DFT results

I41/amd TiO₂ (anatase) as a freestanding (001) slab 6 cation layers thick (2×2 cell, with 1 × (O replaced by 2 Cl) on each face per 57 Å² cell) was studied in one-shot HSE06 on r2SCAN+rVV10 orbitals and geometries (remark: not checked against measurements; the k-mesh can miss a band edge), where its E_vac − E_VBM averaged over both surfaces equals 8.15 eV.